First-principles data

| crystal | symmetry | system | theory | remark | result |
|---|---|---|---|---|---|
| Zr3HfSi4 | Pm | - | r2SCAN+SOC | - | density of electronic states g(E) within roughly 0.2 eV on either side of the Fermi level 0.226 states/eV per atom |
| LiHgBr3 | C2/m | - | r2SCAN | - | computed band-gap energy 2.37 eV |
| rhombohedral CdZn2In2O6 | R3m | - | PBEsol | - | effective mass of electrons 0.12 mₑ |
| hexagonal AuCuSc2O4 | P-6m2 | pressure: 4 GPa | PBEsol | - | volume 12.7 A^3/atom |
| rhombohedral GeMoTe3 | R-3 | - | r2SCAN | - | density of electronic states g(E) within roughly 0.2 eV on either side of the Fermi level 0.154 states/eV per atom; degree of spin polarisation around EF -4.95 %; largest local spin magnetic moment μ_spin 2.532 μ_B |
| trigonal HfSn3Se8 | P-3m1 | - | rVV10 | - | computed band-gap energy 0.00 eV |
| tetragonal TiAu | P4/mmm | - | PBEsol | - | density of electronic states g(E) within roughly 0.2 eV on either side of the Fermi level 1.186 states/eV per atom; avg. Fermi velocity vF 4.351 10⁵ m/s; Drude ħω_p (rms average over x, y and z) 6.618 eV; ab-plane unscreened plasma frequency 6.991 eV; unscreened plasma frequency along c 5.802 eV; product of resistivity and electron mean free path, averaged over directions 5.642 10⁻¹⁶ Ω m² |
| tetragonal ScRhNi2 | P4/mmm | - | HSE06 | doubtful: it relaxed to a cell whose proportions differ from the given one's by over 8% | net magnetic moment μ 0.33 μ_B/atom |
| rhombohedral RbAlSbH | R3m | - | AK13 | - | orientationally averaged effective hole mass (harmonic average) 0.323 mₑ |
| monoclinic HgTl2PbCl4 | C2/m | biaxially strained by -3% in the (100) plane, cell otherwise fixed | GW (G0W0 from HSE06) | - | computed band-gap energy 2.86 eV |
| rhombohedral LaOsH6 | R-3m | - | PBEsol | - | θD from elastic constants 226.9 K |
| rhombohedral ScNaSSe | R3m | - | GAM | doubtful | orientationally averaged effective hole mass (harmonic average) 0.504 mₑ |